First-principles data

| crystal | space group | system | theory | result |
|---|---|---|---|---|
| tetragonal InPu | P4/mmm | (110) surface plane, slab thickness = 8.8 Å | LDA | work function Φ 3.95 eV |
| triclinic AuCaIn4IrSr | P1 | - | r²SCAN | formation enthalpy -0.59 eV per atom |
| tetragonal CaCuGa2Pt | I-4m2 | - | HSE | calculated band-gap energy 0.00 eV |
| Zr4TiZn | P4/mmm | (101) surface, 12.0 Å film | GGA-PBEsol | work function Φ 3.50 eV |
| hexagonal C2InPTa4 | P-6m2 | - | LDA | DOS near EF (about ±0.4 eV) 0.373 states/eV per atom |
| WRu2Zn | Fm-3m | (110) surface, 6.4 Å film | HSE | work function Φ 4.77 eV |
| orthorhombic Ca3Li3SnZn5 | Imm2 | - | GGA-PBEsol | mean bond length at the Li site for 14-fold coordination 3.189 Å |
| YB6 | Pm-3m | W substituting for Y, 1 in 4 | HSE | energy of substitution 6.20 eV |